DFT results

[r²SCAN+rVV10] SnSb2Te4 (R-3m, no. 166): density = 6.37 g/cm³, energy above competing phases = 1 meV/atom, cohesive energy = 2.90 eV/atom [experiment: density = 6.493 g/cm³ (trigonal, calculated from lattice parameters)]
[r²SCAN+rVV10] Sr3Ag4Sn4 (Immm, no. 71): magnetic moment = 0.00 μB/atom
[DFT (r2SCAN)] PtCu6(21-37) surface (R-3m, no. 166): surface energy = 1.69 J/m2
[the study of a defect (r²SCAN, against HSE06's band edges)] Bi4V2O11 (P21/c, no. 14), titanium substituting for vanadium (Ti_V): defect's formation energy in mid-gap, under the growth that favours it = 0.86 eV
[hybrid DFT (HSE06)] SrO2 (Immm, no. 71): theoretical least direct gap = 4.42 eV, density = 4.35 g/cm³, energy above competing phases = 10 meV/atom [experiment: SrO2 (tetragonal, I4/mmm): density = 4.78 g/cm³ (298 K)]
[r²SCAN+rVV10] RbNdTe2 (R-3m, no. 166): bulk modulus = 30 GPa
[an optimally tuned hybrid (PBE-based, with a spin-orbit correction)] K2Sb4S7 (C2/c, no. 15): theoretical excess of the least direct gap over the band gap, by the optimally tuned hybrid = 0.23 eV
[DFT (r2SCAN)] TiIr7 (Fm-3m, no. 225): magnetic moment = 0.00 μB/atom